Crystal; System; Method; Remark; Result
clean AlN(10-10); "reaction SiH4(g) → SiH3* + H* (dissociative adsorption; SiH3 goes to the N atom and H to the Al atom) at two bonded surface atoms (bare Al and bare N), 1.23 nm² cell"; ωB97M-V//r²SCAN+rVV10; r2SCAN+rVV10 missed its lab check on barriers; "Ea (relative to the adsorbed state) 0.05 eV; transition-state energy relative to the separated reactants -0.50 eV; reverse barrier 2.12 eV"
2×1-reconstructed Si₀.₅Ge₀.₅(100) surface, one H per dimer atom; etch step (*Ge)2(*SiH)GeH + HF(g) → (*Ge)(*SiH)GeHF + *GeH (HF breaking the Ge-Ge back bond), surface area of 1.22 nm² per cell; ωB97M-V//r²SCAN+rVV10; "r2SCAN+rVV10 missed its lab check on barriers; one random arrangement of the alloy"; "activation energy Ea, referenced to the adsorbed state 1.92 eV; transition-state energy relative to the separated reactants 1.71 eV; reverse barrier 1.36 eV; largest cumulative energy rise between any state and a later one on the reaction pathway 1.92 eV"